DFT results

the aqueous conversion of [CoCl2(OH)(H2O)3] (octahedral, singlet) to [CoCl2(OH)(H2O)2] (trigonal bipyramidal, quintet) (balanced by liquid water) was studied in r2SCAN-D4/SMD//B3LYP-D4 with no outer waters (remark: not checked against measurements; a closed shell was kept, though an open one is lower), where its change in standard Gibbs free energy at 25 °C equals -17.7 kJ mol⁻¹.